DFT results

Compound, Symmetry, Theory, Result
OsC3O3Cl2, C2/m, r²SCAN+rVV10, electron mass (at 6° from a) 1.6 m_e; electron mass (along b) 6.9 m_e; electron mass (at 6° from the normal to the ab plane) 6.9 m_e
Rh4Sn3Te, Pm, r²SCAN, elastic constant (C46) -0.1 GPa
C15H9N3O2, P-1, r²SCAN+rVV10, elastic constant (C24) 1.9 GPa; elastic constant (C25) -1.1 GPa; elastic constant (C26) -3.4 GPa; elastic constant (C34) 1.1 GPa; elastic constant (C35) -4.2 GPa; elastic constant (C36) -1.9 GPa
Sr2Ni3RhAs4, P-4m2, r²SCAN, formation energy -0.73 eV/atom
Ca2AlGe2, P4/mbm, r²SCAN, wavelength (dip in reflectance) 700 nm; reflectance (dip in reflectance) 43 %
TiCoRhSn, F-43m, r²SCAN, "electrons per atom (filled shells, Ti 3d) 2.9; band centre from the Fermi level (filled shells, Ti 3d) -2.44 eV; electrons per atom (filled shells, Co 3d) 7.8; band centre from the Fermi level (filled shells, Co 3d) -2.54 eV; electrons per atom (filled shells, Rh 4d) 8.4; band centre from the Fermi level (filled shells, Rh 4d) -3.35 eV"
IrSn, P6/mmm, r²SCAN, nearest neighbours (Ir–Sn) 2.71 Å
Y2HfP3, I4/mmm, r²SCAN, "electrons per atom (filled shells, Y 4d) 2.1; electrons per atom (filled shells, Hf 5d) 2.8; electrons per atom (filled shells, P 3p) 3.9; band centre from the Fermi level (filled shells, P 3p) -3.36 eV"